Calculated properties

At the PBEsol level, Cl6Cs2GeHg (No. 38) shows a lowest ω_opt(Γ) (< 0 if imaginary) of 33.70 cm-1.